First-principles data

Ag2GeTeS2 (Imm2) by r2SCAN -> rigidity modulus 14 GPa, modulus of elasticity 38 GPa
ScSb5O9 (Cm) by HSE06 -> calculated direct gap E$_{g}$^dir 3.57 eV
Ag$_{2}$Au$_{2}$In intermetallic (C2/m), (112) facet by r2SCAN -> workfunction 4.6 eV
MnSbO$_{3}$ (Pnma) by r2SCAN+U -> ρ$_{calc}$ 4.95 g cm⁻³, energy relative to competing phases 158 meV atom⁻¹